A (001) film of Y6Ru5Ag (about 7 Å thick ({110} on the underlying cubic axes)) was studied in HSE06, where its vacuum work function equals 3.77 eV.

The (110) surface of Sc5MnCu4 [P4/mmm] (9.0 Å film) was studied in EV93, where its near-Fermi-level density of states (DOS, window half-width ≈ 0.2 eV) equals 0.923 states/eV per atom, its DOS spin polarization near EF equals -10.77 % and its maximum spin magnetic moment on a single atom equals 2.952 μ_B.

Within PBEsol, a Pb substitutional in Al (aluminum) [I4/mmm] (on 1 of 36 sublattice sites) is found to have a near-Fermi-level density of states (DOS, window half-width ≈ 0.4 eV) of 0.400 states/eV per atom.

The (010) surface of W3MoN4 [Pmn21] (11.4 Å film) was studied in HSE06, where its calculated VBM–CBM gap equals 0.00 eV.

The (101) facet of Cu4Ni2Sc [I4/mmm] (thickness t = 7.4 Å) was studied in HSE06, where its near-Fermi-level density of states (DOS, window half-width ≈ 0.2 eV) equals 0.389 states/eV per atom.

Within HSE06, the (101) facet of GaMg4Sn [P4/mmm] (thickness t = 15.2 Å) (remark: doubtful: it includes the strain energy of another functional's geometry) is found to have a specific surface energy of 0.58 J m-2.

The (110) facet of Hf5Pd3 [P4/mmm] (thickness t = 4.6 Å) was studied in r2SCAN+SOC (remark: doubtful: it includes the strain energy of another functional's geometry), where its specific surface energy equals 1.85 J m-2.

Ca3Ni4Sr5 [P1] was studied in PBEsol, where its near-Fermi-level density of states (DOS, window half-width ≈ 0.4 eV) equals 0.889 states/eV per atom and its energy of mixing ΔE_mix (reference states: Ca2Ni and Sr2Ni, both in space group C2/m) equals 4.082 meV atom⁻¹.

A neutral F interstitial defect in Mg5O8Zn3 [F222] (32-atom simulation cell) was studied in r2SCAN, where its maximum host-atom displacement equals 0.911 Å.

The (100) facet of Si4W3 [I4/mmm] (thickness t = 7.9 Å) was studied in HSE06, where its vacuum work function equals 4.57 eV.

Within r2SCAN, AgAs2CuO2Th2 [P-4m2] is found to have a theoretical density of 9.688 g/cm³, an average nearest-neighbour interatomic distance of 2.514 Å, an average distance d_avg from Cu to the 4 nearest atoms of 2.618 Å and an average distance d_avg from Ag to the 4 nearest atoms of 2.618 Å.

Within r2SCAN, Ti7VMo4Co4 [Immm] (close pair) is found to have a shortest V–V distance of 3.016 Å.

Within HSE06, a neutral H interstitial defect in Pb3Se4Sn [I4/mmm] (32-atom simulation cell) is found to have a calculated energy gap between occupied and unoccupied states of 0.000 eV.

La6N6Ni4PSb3 [Amm2] was studied in r2SCAN, where its near-Fermi-level density of states (DOS, window half-width ≈ 0.4 eV) equals 0.310 states/eV per atom and its energy of mixing ΔE_mix (reference states: La3Ni2N3P2 and La3Ni2N3Sb2, both in space group I4/mmm) equals 0.743 meV atom⁻¹.

The (100) facet of Au2Ba2Sn [Immm] (thickness t = 7.1 Å) was studied in HSEsol, where its vacuum work function equals 2.74 eV.

Hg substituting for Zn in chalcopyrite ZnSiP2 [I-42d] (1 in 10) was studied in r2SCAN, where its unit-cell edge length a equals 5.402 Å, its unit-cell edge length c equals 10.49 Å, its mean dopant–neighbour distance over the 4 closest atoms equals 2.505 Å and its lattice volume change on a per-atom basis equals 1.139 %.